triclinic Ti6Nb2Pd (P-1) | r2SCAN | states at the Fermi level per eV per atom of its element (Ti 3d) 1.24 | states at the Fermi level per eV per atom of its element (Nb 4d) 0.87 | states at the Fermi level per eV per atom of its element (Pd 4d) 0.20
orthorhombic LaAgAs2 (Pbcm) | r2SCAN | states at the Fermi level per eV per atom of its element (La 5d) 0.062 | states at the Fermi level per eV per atom of its element (La 4f) 0.030 | states at the Fermi level per eV per atom of its element (Ag 4d) 0.029 | states at the Fermi level per eV per atom of its element (As 4s) 0.007 | states at the Fermi level per eV per atom of its element (As 4p) 0.12
triclinic Co3Ge2Si (P1) | r2SCAN | states at the Fermi level per eV per atom of its element (Co 3d) 0.34 | states at the Fermi level per eV per atom of its element (Ge 4s) 0.008 | states at the Fermi level per eV per atom of its element (Ge 4p) 0.043 | states at the Fermi level per eV per atom of its element (Si 3p) 0.042
hexagonal La2Ni2Te (P-6m2) | r2SCAN+rVV10 | states at the Fermi level per eV per atom of its element (La 5d) 1.04 | states at the Fermi level per eV per atom of its element (La 4f) 0.052 | states at the Fermi level per eV per atom of its element (Ni 3d) 0.94 | states at the Fermi level per eV per atom of its element (Te 5s) 0.011 | states at the Fermi level per eV per atom of its element (Te 5p) 0.11